Computed values

Ti3S (space group P6322); DFT-r2SCAN; lowest zone-center optical phonon frequency (negative if imaginary): 25.00 cm^-1
hexagonal CuCNSe (space group P6_3mc, #186); HSE06+BSE; median optical transition energy E_med: 5.113 eV
trigonal In5AlP3Sb3 (space group P3m1, #156); MACE-MPA-0 (machine-learned potential); G_VRH: 18.81 GPa; E_VRH: 50.24 GPa; second-order elastic constant C11: 79.60 GPa; second-order elastic constant C12: 36.76 GPa; second-order elastic constant C13: 33.06 GPa; second-order elastic constant C33: 94.12 GPa
W4CuAgGa2 (space group Pm), +3% biaxial strain in the (001) plane; DFT-HSE06; D(E) averaged from about 0.2 eV below to about 0.2 eV above EF: 0.322 states/eV per atom; energy relative to the unstrained structure: 22.08 meV per atom; average in-plane normal stress (+ tensile, − compressive): 8.332 GPa
rhombohedral Cd2STe (space group R3m, #160), R3m order with 50% unlike pairs; BEEF-vdW; E_rel (reference: R3m ordering, 25% unlike pairs): 2.580 meV per atom
rhombohedral Mg2Cd5S5Se2 (space group R3m, #160); DFT-HSE06; electron effective mass m*: 0.27 m0
cubic Ca3GeO5 (space group P-43m, #215), -0.5% biaxial strain in the (001) plane; HSEsol; theoretical band gap Eg: 3.94 eV
monoclinic Mg2WN3 (space group C2/c, #15); SevenNet-l3i5 (machine-learned potential); heat of formation: -0.78 eV atom⁻¹